Computed values

| Compound | Space group | System | Method | Remark | Result |
|---|---|---|---|---|---|
| Mg2Al2S3Te2 | P-3m1 | at 4.5 GPa | vdW-DF-cx | - | volume per atom 21.8 Å³/atom |
| RuCa2N2 | I4/mmm, #139 | - | SCAN | doubtful | density of states N(E) averaged over approximately E_F ± 0.2 eV 0.405 states/eV per atom |
| Y3LuB4 | Cm | -1.6% biaxial strain in the (001) plane | MACE-MPA-0 (machine-learned potential) | - | volume per atom 17.9 Å³/atom |
| SnPbSe2 | P4/mmm, #123 | (001)-plane biaxial strain: +1.6% | r2SCAN+SOC | - | volume per atom 29.0 Å³/atom |
| WLu5YO12 | P1, #1 | - | r²SCAN | - | volume per atom 12.9 Å³/atom |
| Zr3MgSr2N6 | C2/m, #12 | - | LDA | doubtful | effective mass of electrons 0.28 m_e |
| antiperovskite SnSc3C | - | - | LAK | - | volume per atom 19.1 Å³/atom |
| CuAgHf2 | P4/mmm, #123 | - | PET-OMAD-S (machine-learned potential) | - | formation energy from the elements -0.05 eV per atom |
| MnPSe | Pmn21 | - | HSE | - | volume per atom 14.1 Å³/atom |
| Zn5Ni4Ag | P4/mmm, #123 | - | MACE-MPA-0 (machine-learned potential) | - | Hill-averaged shear modulus G_H 32.71 GPa; VRH-averaged elastic modulus E 89.94 GPa; C11 167.8 GPa; C12 80.35 GPa; C13 117.2 GPa; C33 120.1 GPa |
| IrPbRbH6 | P3m1, #156 | - | GGA-PBEsol | - | softest optical mode frequency at q = 0 (negative if unstable) 56.95 cm-1; average ε_∞ 5.405; mean long-wavelength refractive index 2.325; Δn (n_e − n_o) -0.568 |
| Cu3Ga | Pm-3m, #221 | - | GGA-PBEsol | - | density of states N(E) averaged over approximately E_F ± 0.2 eV 0.289 states/eV per atom; average v_F 10.93 10⁵ m/s |
| Al2CuCo3 | P4mm, #99 | (001)-plane biaxial strain: +3% | AM05 | - | volume per atom 11.6 Å³/atom |
| SnPt2Mg4Ge | P-6m2, #187 | - | LDA | doubtful: it includes the strain energy of another functional's geometry | formation energy from the elements -0.57 eV per atom |
| La2CdPbO4Br2 | Amm2 | - | HSE | doubtful: it includes the strain energy of another functional's geometry | mixing energy relative to LaPbO2Br and LaCdO2Br in the I4mm structure -3.005 meV per atom |
| indium(III) sulfide | Imm2, #44 | - | r²SCAN | - | maximum first-shell bond length around sulfur 2.516 Å |
| BaLiAs | P4/nmm, #129 | - | SevenNet-l3i5 (machine-learned potential) | - | softest optical mode frequency at q = 0 (negative if unstable) 53.57 cm-1 |
| Cd4Hg2S3TeSe2 | Cm | - | r²SCAN | - | volume per atom 28.2 Å³/atom |
| ZnHg2BeTe4 | R3m, #160 | (10-10)-plane biaxial strain: +2.4% | evGW0@r2SCAN | - | calculated smallest valence-to-conduction band gap at the same k-point 0.534 eV |
| V2Hf2C3N | Pmmm, #47 | - | PET-OMat-S (machine-learned potential) | - | formation energy from the elements -0.80 eV per atom |
| TaFePbSrO6 | F-43m, #216 | - | r²SCAN | not the ground state | volume per atom 12.7 Å³/atom |
| CsCu2RhCl6 | R-3 | at 6 GPa | SevenNet-0 (machine-learned potential) | without LO-TO splitting | maximum zone-center phonon frequency (no LO-TO splitting) 295 cm-1 |
| ThCr2Si2-type Ni2LaAs2 | - | - | HSE | without LO-TO splitting | maximum zone-center phonon frequency (no LO-TO splitting) 236 cm-1 |
| Al2ZnSc3 | P4/mmm, #123 | (110)-plane biaxial strain: +3% | r²SCAN | - | density of states N(E) averaged over approximately E_F ± 0.2 eV 0.527 states/eV per atom; elastic strain energy 19.26 meV per atom; average of the two in-plane principal stresses (tension taken as positive) 5.106 GPa |